We ran PBEsol on HSE06 bands with spin–orbit coupling on RbAgS [P4/nmm, no. 129] and found that its μ$_{n}$ (directional avg., T = 300 K) is 90.24 cm²/Vs, its electron mobility (⊥ c, 300 K) is 92.46 cm²/Vs and its mobility of electrons parallel to the c axis at room temperature is 85.80 cm²/Vs.
When half-Heusler HfPdSn [F-43m] is calculated with PBEsol on HSE06 bands with spin–orbit coupling, the μ$_{n}$ (directional avg., T = 300 K) is 225.6 cm²/Vs and the isotropically averaged hole mobility (T = 300 K) is 115.6 cm²/Vs.
We ran PBEsol on HSE06 bands with spin–orbit coupling on Ga$_{2}$AlP$_{2}$As [P3m1, no. 156] ((0001) biaxial strain, ε = +3.6%) and found that its μ$_{n}$ (directional avg., T = 300 K) is 557.3 cm²/Vs, its mean mobility of electrons parallel to the strained plane at room temperature is 817.7 cm²/Vs, its electron mobility μ$_{e}$ normal to the strain plane at room temperature is 36.48 cm²/Vs, its isotropically averaged hole mobility (T = 300 K) is 382.2 cm²/Vs, its mean in-plane hole mobility at room temperature (plane of strain) is 167.5 cm²/Vs and its μ$_{p}$ normal to the strained plane at room temperature is 811.6 cm²/Vs.
When CuPt-type In$_{0.5}$Ga$_{0.5}$P ((10$\bar{1}$0) biaxial strain, ε = +2%) is calculated with PBEsol on HSE06 bands with spin–orbit coupling, the μ$_{n}$ (directional avg., T = 300 K) is 2533 cm²/Vs, the mean mobility of electrons parallel to the strained plane at room temperature is 2450 cm²/Vs, the electron mobility μ$_{e}$ normal to the strain plane at room temperature is 2699 cm²/Vs, the isotropically averaged hole mobility (T = 300 K) is 271.9 cm²/Vs, the mean in-plane hole mobility at room temperature (plane of strain) is 123.6 cm²/Vs and the μ$_{p}$ normal to the strained plane at room temperature is 568.7 cm²/Vs. In the lab, In0.5Ga0.5P (alloy, F-43m) shows an electron mobility of 3000 cm²/(V s) (2e+15 carriers per cm³, 300 K, n-type, undoped) and a hole mobility of 40 cm²/(V s) (1e+18 carriers per cm³, 300 K, p-type, Zn-doped).
We ran PBEsol on HSE06 bands with spin–orbit coupling on BeZnO$_{2}$ [I$\bar{4}$2d, no. 122] ((100) biaxial strain, ε = +0.5%) and found that its μ$_{n}$ (directional avg., T = 300 K) is 181.9 cm²/Vs, its mean mobility of electrons parallel to the strained plane at room temperature is 176.1 cm²/Vs and its electron mobility μ$_{e}$ normal to the strain plane at room temperature is 193.6 cm²/Vs.
We ran PBEsol on HSE06 bands with spin–orbit coupling on ScIn$_{2}$AlN$_{4}$ [I$\bar{4}$, no. 82] and found that its μ$_{n}$ (directional avg., T = 300 K) is 425.1 cm²/Vs, its electron mobility (⊥ c, 300 K) is 445.9 cm²/Vs and its mobility of electrons parallel to the c axis at room temperature is 383.6 cm²/Vs.
When TiSi$_{3}$C$_{4}$ [Amm2, no. 38] (under uniaxial strain of +2.25% in the [010] direction) is calculated with PBEsol on HSE06 bands with spin–orbit coupling, the μ$_{n}$ (directional avg., T = 300 K) is 595.3 cm²/Vs, the longitudinal electron mobility (parallel to stress, 300 K) is 430.4 cm²/Vs and the μ$_{n}$ (⊥ stress, avg., 300 K) is 677.8 cm²/Vs.
We ran PBEsol on HSE06 bands with spin–orbit coupling on Mg$_{2}$CdZnO$_{4}$ [R3m, no. 160] and found that its μ$_{n}$ (directional avg., T = 300 K) is 221.5 cm²/Vs, its electron mobility (⊥ c, 300 K) is 217.9 cm²/Vs, its mobility of electrons parallel to the c axis at room temperature is 228.9 cm²/Vs, its longitudinal electron mobility (parallel to stress, 300 K) is 228.9 cm²/Vs and its μ$_{n}$ (⊥ stress, avg., 300 K) is 217.9 cm²/Vs.